Formula; Symmetry; Case; Method; Remark; Result; measured
Cu3PaTe4; P-43m, cubic; -; DFT-HSE06; -; theoretical band gap Eg 1.23 eV; -
La2Pt3Ge5; Cmc2_1, orthorhombic; -; DFT-r2SCAN; -; total magnetic moment per atom 0.00 μB per atom; -
Hf3SiC2; P6_3/mmc, hexagonal; -; DFT-r2SCAN; -; ΔHf -0.95 eV atom⁻¹; -
IrHS2; Pnnm; -; DFT-HSE06; -; theoretical band gap Eg 1.35 eV; -
BaPtSi3; I4mm, tetragonal; -; DFT-r2SCAN; -; total magnetic moment per atom 0.00 μB per atom; -
SmPdHg; P-62m, hexagonal; -; DFT-PBE; -; ΔHf -0.71 eV atom⁻¹; -
TiNbCl; P4/nmm; -; r2SCAN+D4; -; ΔHf -0.77 eV atom⁻¹; -
NaLaOsN4; P2_1, monoclinic; -; DFT-r2SCAN; -; total magnetic moment per atom 0.00 μB per atom; -
K2LiScSb2; Ibam; -; DFT-PBE; -; ΔHf -0.71 eV atom⁻¹; -
monoclinic aluminum orthoniobate; -; -; DFT-PBE; -; theoretical band gap Eg 3.59 eV; -
LiGeSiN3; Cc, monoclinic; -; DFT-PBE; -; ΔHf -0.71 eV atom⁻¹; -
V2O3F; Pc, monoclinic; transition: Curie; PBE+U fit to orders, mean field; -; TC^MFA (total-energy mapping) 221 K; -
zirconium(IV) selenide; Pnnm, orthorhombic; -; DFT-PBE; -; "ρ 5.31 g cm⁻³; E_compound − E_competing phases 141 meV per atom; atomization energy per atom 5.03 eV atom⁻¹; Fermi-level density of states 0.00 per eV per atom"; "ZrSe2 (P-3m1): cohesive energy 5.09 eV per atom (heats of formation); ZrSe2 (hexagonal, P-3m1): density 5.48 g/cm³"
lutetium trichloride; P6_3/mmc, hexagonal; -; r2SCAN+rVV10; -; volume per atom 30.7 Å³ per atom; -
CeMg2C2; P-3m1, trigonal; -; DFT-r2SCAN; -; total magnetic moment per atom 0.00 μB per atom; -
NaVMoO6; Cm, monoclinic; -; DFT-r2SCAN; -; "ρ 3.81 g cm⁻³; E_compound − E_competing phases 3 meV per atom; atomization energy per atom 5.47 eV atom⁻¹"; -
NaSrBr3; R-3; -; r2SCAN+rVV10; -; theoretical band gap Eg 5.10 eV; -
dinickel diphosphate; P-31m, trigonal; -; r2SCAN+U; -; total magnetic moment per atom 0.00 μB per atom; -
LiCdInF6; R3, rhombohedral; -; DFT-r2SCAN; -; ΔHf -2.71 eV atom⁻¹; -
LaMnGe2; I-4m2; -; DFT-r2SCAN; -; ΔHf -0.68 eV atom⁻¹; -
Ti2WC3; P-3m1, trigonal; -; DFT-PBE; -; total magnetic moment per atom 0.00 μB per atom; -
LiVSiO5; C2, monoclinic; -; r2SCAN+U; -; ρ 2.92 g cm⁻³; -
LiCrSiO4; Imma, orthorhombic; -; r2SCAN+U; -; volume per atom 8.9 Å³ per atom; -
Hf2VN3; P-3m1, trigonal; -; DFT-r2SCAN; -; bulk modulus 246 GPa; -
ZnCoO2; P3m1, trigonal; -; DFT-HSE06; -; theoretical band gap Eg 2.07 eV; -
YMg2F7; P-31m, trigonal; -; DFT-r2SCAN; -; ΔHf -3.91 eV atom⁻¹; -
CaCrF4; I4/mcm, tetragonal; -; DFT-r2SCAN; -; ΔHf -3.50 eV atom⁻¹; -
Mg16TiAl12; I-43m, cubic; -; DFT-r2SCAN; the magnetic order is undecided; total magnetic moment per atom 0.03 μB per atom; -
KYGeS4; P21/m; -; r2SCAN+rVV10; -; ΔHf -1.46 eV atom⁻¹; -
kalsilite KAlSiO4; P31c, trigonal; -; DFT-PBE; -; ΔHf -2.77 eV atom⁻¹; KAlSiO4 (kaliophilite): formation enthalpy -2121.3 kJ/mol (298 K)
K2ZnTe2; I4/mmm, tetragonal; -; DFT-r2SCAN; -; total magnetic moment per atom 0.00 μB per atom; -
NiFeO3; R-3; -; r2SCAN+U; the magnetic order is undecided; "largest site-resolved magnetic moment 3.51 Bohr magnetons; magnetization 0.48 T; absolute DOS spin polarization at EF 100 %; lowest energy among non-FM spin configurations, referenced to FM -57 meV per magnetic atom"; -